DFT results

MoNi5 in P-62m by OFR2 → density of states N(E) averaged over approximately EF ± 0.2 eV 1.154 states/eV per atom
1T-NbSe2 in P-3m1 by rVV10 → density of states N(E) averaged over approximately EF ± 0.2 eV 0.644 states/eV per atom, mean magnitude of the group velocity on the Fermi surface 4.304 10⁵ m/s, modulus of rigidity (Hill average) 26.86 GPa, Hill-averaged Young's modulus 66.86 GPa, second-order elastic constant C11 121.8 GPa, second-order elastic constant C12 26.46 GPa
Ta-Zn compound Ta₂Zn in Fmmm, uniaxial strain ε = +2% along [010] by OFR2 → density of states N(E) averaged over approximately EF ± 0.2 eV 0.760 states/eV per atom, mean magnitude of the group velocity on the Fermi surface 4.407 10⁵ m/s
Co-Cu-Al compound CoCu₂Al₄ in C2/m, +2% (001) biaxial strain by HSE06 → density of states N(E) averaged over approximately EF ± 0.2 eV 0.328 states/eV per atom
LaAu₂GeSb in P4/nmm, lattice parameters set to LaPd₂GeSb values by r2SCAN → density of states N(E) averaged over approximately EF ± 0.2 eV 0.258 states/eV per atom
Cr₂GeN in P6₃/mmc, lattice parameters set to Ti₂GeN values by PBEsol → density of states N(E) averaged over approximately EF ± 0.2 eV 0.934 states/eV per atom, spin polarization around the Fermi energy -19.07 %, maximum local spin moment 0.845 μ_B
Hg-Al-Bi compound Hg₂AlBi₅ in Cm, lattice parameters set to Hg₂InBi₅ values by LDA (remark: doubtful: it relaxed to a cell whose proportions differ from the given one's by over 8%) → density of states N(E) averaged over approximately EF ± 0.2 eV 0.469 states/eV per atom
Ir-Ni-Cu compound Ir₃Ni₃Cu in Cm by HSE12s → density of states N(E) averaged over approximately EF ± 0.2 eV 0.751 states/eV per atom
gold bismuth sulfide AuBiS in P1, lattice parameters set to CuBiS values by PBEsol → density of states N(E) averaged over approximately EF ± 0.2 eV 0.137 states/eV per atom
Ca-Ti-Ir-Al compound CaTiIrAl in P4/nmm, -1.5% (110) biaxial strain by WC (remark: doubtful: the average over energy may be far from the value at the Fermi level itself, and can even change the other way) → density of states N(E) averaged over approximately EF ± 0.2 eV 0.329 states/eV per atom
Ga3Cd2 in R-3m by PBEsol (remark: doubtful) → density of states N(E) averaged over approximately EF ± 0.2 eV 0.353 states/eV per atom
palladium silver antimonide Pd₂AgSb in P4/mmm by LDA → density of states N(E) averaged over approximately EF ± 0.2 eV 0.401 states/eV per atom, mean magnitude of the group velocity on the Fermi surface 6.653 10⁵ m/s
austenite (Fe) by LDA (VWN) → density of states N(E) averaged over approximately EF ± 0.2 eV 1.519 states/eV per atom, mean magnitude of the group velocity on the Fermi surface 2.582 10⁵ m/s, spin polarization around the Fermi energy -41.23 %, maximum local spin moment 2.506 μ_B; vs measured: ordered moment = 0.7 μB (γ (fcc), for Fe, approximate, metastable γ-Fe at low temperature)
lead mercury telluride Pb₃HgTe₄ in P4/mmm, at 8 GPa by r2SCAN (remark: doubtful: the average over energy may be far from the value at the Fermi level itself, and can even change the other way) → density of states N(E) averaged over approximately EF ± 0.2 eV 0.252 states/eV per atom
Sc-Au-Hg compound ScAuHg in P4/mmm by LDA → density of states N(E) averaged over approximately EF ± 0.2 eV 0.470 states/eV per atom
Pd2NiSb4 in R-3m by PBEsol → density of states N(E) averaged over approximately EF ± 0.2 eV 0.540 states/eV per atom
Ti₅TaSiC₃ in P3m1 by LDA → density of states N(E) averaged over approximately EF ± 0.2 eV 0.652 states/eV per atom
Fe-Ir compound Fe₅Ir in Amm2 by r2SCAN → density of states N(E) averaged over approximately EF ± 0.2 eV 1.153 states/eV per atom, spin polarization around the Fermi energy -45.15 %
Ti-Ni compound TiNi₅ in Cmmm, +1.5% (001) biaxial strain by MN15-L → density of states N(E) averaged over approximately EF ± 0.2 eV 0.971 states/eV per atom
tungsten titanium sulfide W₂TiS₆ in P6̄m2 by rVV10 → density of states N(E) averaged over approximately EF ± 0.2 eV 0.214 states/eV per atom
Mg-Hf-Ni compound MgHfNi₄ in F4̄3m, -3.6% (001) biaxial strain by PBEsol → density of states N(E) averaged over approximately EF ± 0.2 eV 0.642 states/eV per atom, E_strained − E_unstrained 29.34 meV atom⁻¹, mean in-plane stress (negative in compression) -10.50 GPa
tantalum sulfide TaS₂ in R3̄m, uniaxial strain ε = -1% along [112̄0] by rev-vdW-DF2 → density of states N(E) averaged over approximately EF ± 0.2 eV 0.494 states/eV per atom, mean magnitude of the group velocity on the Fermi surface 5.261 10⁵ m/s, E_strained − E_unstrained 1.060 meV atom⁻¹, axial stress under uniaxial loading (tensile positive) -1.629 GPa
tantalum antimonide Ta₃Sb₂ in R3̄m, lattice parameters set to V₃Sb₂ values by r2SCAN → density of states N(E) averaged over approximately EF ± 0.2 eV 0.572 states/eV per atom
scandium indium tin carbide Sc₄InSnC₂ in P6̄m2 by WC → density of states N(E) averaged over approximately EF ± 0.2 eV 0.460 states/eV per atom